Calculated properties

(110)-oriented silicon in which every top surface atom carries one F atom, etch step (*Si)(*SiF)2SiF + H2O(g) → (*Si)(*SiF)2Si(OH) + HF(g) (H2O replacing F), 1.25 nm² cell / HSE06-D3(BJ)//r2SCAN+rVV10 with a CCSD(T) cluster correction (remark: not checked against measurements) / reactant adsorption energy (negative if bound): -0.31 eV / energy of reaction for infinitely separated reactants and products: 0.19 eV / ΔE_rxn from isolated reactants to adsorbed products (before desorption): 0.52 eV
amorphous SiO2 with a surface OH density of 4.1 nm⁻², etch step (*O)3SiF + HBr(g) → (*O)2SiBrF + *OH (HBr breaking the Si-O back bond), at the Si that starts bonded to F at 1.58, O at 1.60, O at 1.61 and O at 1.63 Å, whose 1.63 Å bond breaks, 1.45 nm² cell / rev-vdW-DF2//r2SCAN+rVV10 (remark: not checked against measurements; one patch of a glass that a learned potential made; one site of one small amorphous model; the reference surface relaxed to a lower form; the surface is metastable, as it has a lower form) / reactant adsorption energy (negative if bound): -0.28 eV / ΔE_rxn from isolated reactants to product: -0.62 eV / ΔE_rxn (separated reactants → product, best site found): -0.68 eV
H-terminated Ge(100)-(2×1) with one H per dimer atom, reaction Ge-H* + Ta(NMe2)5 → Ge-NMe2* + TaH(NMe2)4 (ligand's swap with surface hydrogen), 1.28 nm² cell / r2SCAN+rVV10 (remark: not checked against measurements) / adsorption energy before reaction (negative if bound): -0.84 eV / E_rxn (separated products vs. separated reactants): 0.50 eV / energy of reaction from isolated reactants to adsorbed products, before any product desorbs: -0.20 eV / product desorption energy: 0.70 eV